Calculated properties

SiGe (No. 187), -1.5% biaxial strain parallel to (10-10), zero out-of-plane strain; PBEsol (remark: doubtful: the gap is so narrow that the bands may be crossed or inverted); theoretical Eg 0.11 eV [lab value: Si0.5Ge0.5 (alloy, amorphous): optical gap 1.45 eV (film, hydrogenated a-Si,Ge:H, about 50 at.% Ge, glow discharge, Tauc plot)]